formula & symmetry & case & functional & remark & result \\
\hline
CaCuF6 & R-3 & under biaxial strain of +1.6% in the (0001) plane & r2SCAN+D3(BJ)-ATM & - & spin polarisation near the Fermi level 100 %; largest spin moment on one atom 0.655 μB; energy relative to the unstrained cell 1.000 meV/atom; mean in-plane stress, positive in tension 0.595 GPa \\
Y3Co2Ga & P4/mmm & - & r²SCAN & doubtful & spin polarisation near the Fermi level -4.88 % \\
L12 Pt3Ni & - & - & optB88-vdW & doubtful & spin polarisation near the Fermi level -43.02 % \\
Na2TiCrSe4 & P2/m & - & TM & - & spin polarisation near the Fermi level 97.62 %; largest spin moment on one atom 3.109 μB \\
W2Mo4Co3Ru & Amm2 & - & r²SCAN & - & spin polarisation near the Fermi level -39.09 %; highest zone-centre vibration of the computed cell 257.5 cm⁻¹ \\
Ge2MnSe4 & R-3m & - & r2SCAN+rVV10 & doubtful: two programs disagree under rVV10 & spin polarisation near the Fermi level 49.22 % \\
VFeSb & P6_3/mmc & - & r²SCAN & doubtful & spin polarisation near the Fermi level 11.06 %; largest spin moment on one atom 2.146 μB \\
Cu2NiPt & P4/mmm & on the lattice of Cu2NiCo & HSE & - & spin polarisation near the Fermi level -15.16 %; largest spin moment on one atom 0.926 μB \\
ZrNb2MoS8 & P3m1 & - & r2SCAN+D3(BJ) & - & spin polarisation near the Fermi level -32.24 %; largest spin moment on one atom 0.508 μB \\
Mn2CoSn & F-43m & - & AM05 & doubtful: the run may have ended in a false, metastable or unconverged electronic or spin state & spin polarisation near the Fermi level -59.73 %; largest spin moment on one atom 3.261 μB \\
TiCoGe & P-62m & under biaxial strain of +2.4% in the (0001) plane & GGA-PBEsol & - & spin polarisation near the Fermi level 10.59 %; largest spin moment on one atom 0.422 μB; energy relative to the unstrained cell 8.540 meV/atom; mean in-plane stress, positive in tension 4.226 GPa \\